Formula & Space group & Case & Functional & Remark & Result \\
\hline
α-quartz SiO2 & P3221 & P on Si's site next to interstitial O, net spin 0 μB at charge +1 and 1 μB at charge 0, in a metastable form at charge 0 & r2SCAN meta-GGA & - & total mass-weighted distortion ΔQ (+1/0) 5.66 amu^½ Å; largest single-atom relaxation between charge states +1 and 0 0.72 Å \\
β-Si₃N₄(101̄0) surface with 4.5 NH₂ groups and 4.5 NH groups per nm² & - & etch step (*N)3Si(NH2) + HCl(g) → (*N)3SiCl + NH3(g) (HCl replacing NH2), 1.32 nm² slab model & transition-state theory on HSE06-D3(BJ)//r2SCAN+rVV10 & r2SCAN+rVV10 missed its lab check on barriers; a higher saddle may lie on the way; a lower path may exist; a proton is already shared or passed in the adsorbed state; the saddle covers only a later part of the step & log10 of the elementary-step rate constant in s⁻¹ from the adsorbed state at T = 25 °C -12.3; log10 of the elementary-step rate constant in s⁻¹ from the adsorbed state at T = 250 °C -1.6; log10 of the elementary-step rate constant in s⁻¹ from the adsorbed state at T = 600 °C 4.1 \\
c-In₂O₃ & - & Mo_In center, charge +2, spin 1/2, on the In site with 6 O at a mean 2.19 Å, about C2 symmetry, nucleus: In with 6 O at 2.14 to 2.42 Å, 3.43 Å from the atom with the most spin, mean of 2 alike & r2SCAN on HSE06 geometries & the isotropic part lacks core polarization & isotropic hyperfine coupling constant a_iso for ¹¹⁵In 73.4 MHz; axial hyperfine parameter b for indium-115 (with A∥ = a + 2b) 0.93 MHz \\
near-interface Si dangling bond (back bonds to two Si, one O) with Cl added, HfO₂/SiO₂ on Si(001) & - & in the silicon layer, 0.5 Å away from interface 4 with SiO₂, bottom (001) face & HSE06 hybrid DFT & one site in one model; shallow levels aren't counted; a lower structure may be missing & q for all E_F within the Si band gap 0.00 e \\